Q: What does r2SCAN give for NaAgGa2Te4 (No. 82) (remark: doubtful: the cell and its end members may not have kept one structure)?
A: The enthalpy of mixing ΔH_mix from the I-42d end members AgGaTe2 and NaGaTe2 is 22.59 meV/atom.